## chlorine-passivated germanium (111) surface, reaction P(SiH3)3(g) + Cl* → P(SiH3)2* + SiH3Cl(g) (exchange with a surface group; the two bonds swap partners) at a surface Ge atom, in-plane supercell area 1.25 nm²
r2SCAN+rVV10 results
remark: the saddle covers only part of the step
d(P–Ge) at the TS (bond formed): 2.42 Å
d(Si–Cl) at the TS (bond formed): 2.27 Å
TS bond length of the P–Si bond that is cleaved: 2.49 Å
TS bond length of the Ge–Cl bond that is cleaved: 3.36 Å
lower bound on the imaginary mode frequency at the first-order saddle point: 174 1/cm